Simulation summary

According to PET-MAD-S 1.6 (machine-learned potential), Al₂InN₃ [#119] (+1.5% strain applied along the [110] axis) has a strain energy of 1.415 meV per atom and a tension-positive uniaxial stress of 2.568 GPa. According to PET-OMat-S (machine-learned potential), Au₃Na₂KSbP [#160] (+1.6% biaxial strain parallel to (0001)) has a strain energy of 1.503 meV per atom and a direction-averaged in-plane stress σip (positive for tension) of 0.572 GPa. At the DFT-r2SCAN level, SnGeSSe [R3m] (+3% biaxial strain in the (0001) plane) shows a strain energy of 9.447 meV per atom and a direction-averaged in-plane stress σip (positive for tension) of 2.127 GPa. According to DFT-HSE06, ZnCuPdLa [#160] (-2.4% biaxial strain parallel to (112̄0)) (remark: doubtful) has a strain energy of 9.439 meV per atom. According to DFT (LDA), In2S3 [C2/m] (+2% biaxial strain in the (001) plane) has a strain energy of 6.042 meV per atom and a direction-averaged in-plane stress σip (positive for tension) of 2.096 GPa. According to r²SCAN+D3(BJ), Fr4Na4Te3Se [I4mm] (+3% uniaxial strain along [110]) has a strain energy of 2.701 meV per atom and a tension-positive uniaxial stress of 0.721 GPa. According to PET-OMat-S+D3(BJ) (machine-learned potential), lead tetrafluoride [#139] (+1.5% (001) biaxial strain, out-of-plane dimension fixed) has a strain energy of 4.299 meV per atom and a direction-averaged in-plane stress σip (positive for tension) of 2.863 GPa. According to DFT-PBEsol, AlB₄N₃P₂ [#160] (-3% biaxial strain parallel to (0001)) has a strain energy of 26.95 meV per atom and a direction-averaged in-plane stress σip (positive for tension) of -16.68 GPa. At the r²SCAN+D3(BJ)-ATM level, NbCuO₃ [#12] (+3% biaxial strain parallel to (100)) shows a strain energy of 6.614 meV per atom and a direction-averaged in-plane stress σip (positive for tension) of 2.613 GPa. At the AM05 level, wurtzite cadmium telluride (+4.5% shear, axes [112̄0] and [11̄00]) shows a strain energy of 3.042 meV per atom and a shear stress of 0.617 GPa. At the SG4 level, Mg₃RbCs₂H₉ [#166] (-1% strain applied along the [112̄0] axis) shows a strain energy of 0.282 meV per atom and a tension-positive uniaxial stress of -0.486 GPa. At the DFT-PBEsol level, Ga₂Na₂O₂SSe [#6] (+2% biaxial strain parallel to (001)) shows a strain energy of 4.178 meV per atom and a direction-averaged in-plane stress σip (positive for tension) of 1.726 GPa.